DFT results

We ran r2SCAN meta-GGA on Ru at an interstitial site in ZB gallium(III) arsenide and found that its nearest-neighbour Ru–Ga distance, charge state +2 is 2.53 angstrom, its nearest-neighbour Ru–Ga distance, charge state +1 is 2.52 angstrom and its nearest-neighbour Ru–Ga distance, charge state 0 is 2.52 angstrom.